| crystal | space group | functional | result |
|---|---|---|---|
| FeTaO4 | C2/m | r2SCAN+U | b-axis hole mass m$_{h}$,b 3.3 m₀; m$_{h}$ at 3° to [001] 3.4 m₀; effective mass of holes at 3° to the bc-plane normal 37 m₀ |
| LaRhIrGa$_{2}$ | P4/nmm | r2SCAN | bulk modulus B 136 GPa |